## Y4CoTe [Pnma]
r2SCAN results
heat of formation: -0.5 eV/atom

## alpha-ThC2 [C2/c]
r2SCAN results
C11: 217 GPa
C12: 85.4 GPa
C13: 95.0 GPa
C22: 176 GPa
C23: 100 GPa
C33: 169 GPa

## ScRuAl4 [Pmma]
r2SCAN results
heat of formation: -0.5 eV/atom

## FeIrCuZn [I-4m2]
r2SCAN results
slope of ln(magnetic moment) vs. ln(volume): 0.49
bulk modulus −V(∂P/∂V): 190 GPa